Simulation summary

Within PBE against the same structure, PtGa (P2_13) (compare: structure) is found to have an energy in PBE above the lower structure in its try's report of 21 meV per atom.
Within PBE against the same structure, anti-CdI2-type dititanium oxide (compare: structure) is found to have an energy in PBE above the lower structure in its try's report of 17 meV per atom.
Within PBE against the same structure, rock-salt hafnium mononitride (Fm-3m) (compare: structure) is found to have an energy in PBE above the lower structure in its try's report of 22 meV per atom.